{"compound": "rhombohedral BaCa6O(PO4)4", "space_group": "R-3m, #166", "method": "GW (G₀W₀@r2SCAN)", "calculated least direct gap [eV]": 7.22, "quasiparticle weight at valence top": 0.78, "quasiparticle weight at conduction bottom": 0.87, "calculated band gap with spin-orbit coupling [eV]": 7.21, "calculated least direct gap with spin-orbit coupling [eV]": 7.21}